Calculated properties

At the HSE06 level, LiMg2AlS4 (I-4) (temperature: 300) shows a lattice thermal conductivity along c at 300 K by the Boltzmann equation in HSE06 of 15.71 W/(m K).